DFT results

[DFT (r2SCAN)] polar orthorhombic (Pca21) HfO2 with Dy on 18.8% of the cation sites and compensating vacancies on 4.69% of the O sites, stress-free, one quasi-random Hf26Dy6O61 cell, single domain, axis 1 the long one and 3 along the polarization as counted from fluorite (remark: not checked against measurements; the polar phase is strongly distorted): stiffness coefficient C44 = 75 GPa, stiffness coefficient C55 = 61 GPa, stiffness coefficient C66 = 81 GPa
[DFT (PBEsol)] vacancy-compensated Gd-doped Pca2₁ ZrO2, Gd on 6.25% of cation sites and vacancies on 1.56% of O sites, (001) film at -2% biaxial strain, one quasi-random Zr30Gd2O63 cell, single domain, axis 1 the long one and 3 along the polarization as counted from fluorite (remark: not checked against measurements): stiffness coefficient C44 = 64 GPa, stiffness coefficient C55 = 77 GPa, stiffness coefficient C66 = 117 GPa
[DFT (PBEsol)] vacancy-compensated Al-doped Pca2₁ Hf0.5Zr0.5O2, Al on 6.25% of cation sites and vacancies on 1.56% of O sites, stress-free, one quasi-random Hf15Zr15Al2O63 cell, single domain, axis 1 the long one and 3 along the polarization as counted from fluorite (remark: not checked against measurements): stiffness coefficient C44 = 64 GPa, stiffness coefficient C55 = 53 GPa, stiffness coefficient C66 = 96 GPa
[DFT (r2SCAN)] polar orthorhombic (Pca21) ZrO2 with Y on 6.25% of the cation sites and compensating vacancies on 1.56% of the O sites, (001) film at -2% biaxial strain, one quasi-random Zr30Y2O63 cell, single domain, axis 1 the long one and 3 along the polarization as counted from fluorite (remark: not checked against measurements): stiffness coefficient C44 = 83 GPa, stiffness coefficient C55 = 83 GPa, stiffness coefficient C66 = 124 GPa
[DFT (r2SCAN)] vacancy-compensated Ga-doped Pca2₁ ZrO2, Ga on 6.25% of cation sites and vacancies on 1.56% of O sites, (001) film at -1% biaxial strain, one quasi-random Zr30Ga2O63 cell, single domain, axis 1 the long one and 3 along the polarization as counted from fluorite (remark: not checked against measurements): stiffness coefficient C44 = 71 GPa, stiffness coefficient C55 = 62 GPa, stiffness coefficient C66 = 104 GPa
[hybrid DFT (HSE06)] vacancy-compensated Yb-doped Pca2₁ HfO2, Yb on 12.5% of cation sites and vacancies on 3.12% of O sites, stress-free, one quasi-random Hf28Yb4O62 cell, single domain, axis 1 the long one and 3 along the polarization as counted from fluorite (remark: not checked against measurements): stiffness coefficient C44 = 80 GPa, stiffness coefficient C55 = 60 GPa, stiffness coefficient C66 = 104 GPa
[r2SCAN+rVV10] polar orthorhombic (Pca21) ZrO2 with Sn on 3.12% of the cation sites and uncompensated vacancies on 1.56% of the O sites, stress-free, one quasi-random Zr31SnO63 cell, single domain, axis 1 the long one and 3 along the polarization as counted from fluorite (remark: not checked against measurements): stiffness coefficient C44 = 83 GPa, stiffness coefficient C55 = 83 GPa, stiffness coefficient C66 = 116 GPa
[DFT (PBEsol)] o-ZrO2 (Pca2₁, polar), (101) film at +1% biaxial strain, single domain, axis 1 the long one and 3 along the polarization as counted from fluorite (remark: not checked against measurements): stiffness coefficient C44 = 78 GPa, stiffness coefficient C55 = 78 GPa, stiffness coefficient C66 = 113 GPa
[r2SCAN+rVV10] vacancy-compensated Gd-doped Pca2₁ ZrO2, Gd on 12.5% of cation sites and vacancies on 3.12% of O sites, stress-free, one quasi-random Zr28Gd4O62 cell, single domain, axis 1 the long one and 3 along the polarization as counted from fluorite (remark: not checked against measurements; a more distorted form of the stress-free polar phase is lower): stiffness coefficient C44 = 69 GPa, stiffness coefficient C55 = 66 GPa, stiffness coefficient C66 = 97 GPa
[DFT (r2SCAN)] polar orthorhombic (Pca21) Hf0.5Zr0.5O2 with Ba on 3.12% of the cation sites and compensating vacancies on 1.56% of the O sites, (001) film at -3% biaxial strain, one quasi-random Zr16Hf15BaO63 cell, single domain, axis 1 the long one and 3 along the polarization as counted from fluorite (remark: not checked against measurements): stiffness coefficient C44 = 94 GPa, stiffness coefficient C55 = 98 GPa, stiffness coefficient C66 = 141 GPa
[r2SCAN+rVV10] vacancy-compensated Cd-doped Pca2₁ HfO2, Cd on 6.25% of cation sites and vacancies on 3.12% of O sites, stress-free, one quasi-random Hf30Cd2O62 cell, single domain, axis 1 the long one and 3 along the polarization as counted from fluorite (remark: not checked against measurements): stiffness coefficient C44 = 86 GPa, stiffness coefficient C55 = 84 GPa, stiffness coefficient C66 = 118 GPa
[DFT (r2SCAN)] polar orthorhombic (Pca21) Hf0.5Zr0.5O2 with Al on 3.12% of the cation sites, Y on 3.12% of the cation sites and compensating vacancies on 1.56% of the O sites, stress-free, one quasi-random Hf15Zr15AlYO63 cell, single domain, axis 1 the long one and 3 along the polarization as counted from fluorite (remark: not checked against measurements): stiffness coefficient C44 = 82 GPa, stiffness coefficient C55 = 71 GPa, stiffness coefficient C66 = 111 GPa
[r2SCAN+rVV10] polar orthorhombic (Pca21) ZrO2 with Sn on 3.12% of the cation sites, stress-free, one quasi-random Zr31SnO64 cell, single domain, axis 1 the long one and 3 along the polarization as counted from fluorite (remark: not checked against measurements): stiffness coefficient C44 = 88 GPa, stiffness coefficient C55 = 86 GPa, stiffness coefficient C66 = 125 GPa
[hybrid DFT (HSE06)] Hf0.5Zr0.5O2:Ce (Pca2₁, Ce on 6.25% of cation sites), stress-free, one quasi-random Hf15Zr15Ce2O64 cell, single domain, axis 1 the long one and 3 along the polarization as counted from fluorite (remark: not checked against measurements): stiffness coefficient C44 = 91 GPa, stiffness coefficient C55 = 82 GPa, stiffness coefficient C66 = 121 GPa
[DFT (r2SCAN)] polar orthorhombic (Pca21) ZrO2 with Si on 6.25% of the cation sites, stress-free, one quasi-random Zr30Si2O64 cell, single domain, axis 1 the long one and 3 along the polarization as counted from fluorite (remark: not checked against measurements; the polar phase is strongly distorted): stiffness coefficient C44 = 76 GPa, stiffness coefficient C55 = 19 GPa, stiffness coefficient C66 = 79 GPa
[DFT (r2SCAN)] Pca21-phase HfO2 in which Zr fills adjacent cation planes normal to a in turn, on 25% of the cation sites, stress-free, Hf24Zr8O64 cell, single domain, axis 1 the long one and 3 along the polarization as counted from fluorite (remark: not checked against measurements): stiffness coefficient C44 = 95 GPa, stiffness coefficient C55 = 92 GPa, stiffness coefficient C66 = 134 GPa